* K3AlO3 (C2/m): r2SCAN mean atomic volume 17 Å^3/atom
* TiAl3-type Pd3In (I4/mmm): r2SCAN mean atomic volume 16 Å^3/atom
* Li₂ThPt₂ (I4/mmm): r2SCAN mean atomic volume 19 Å^3/atom
* Ba3P2 (Pnma), no spin: r2SCAN+rVV10 mean atomic volume 35 Å^3/atom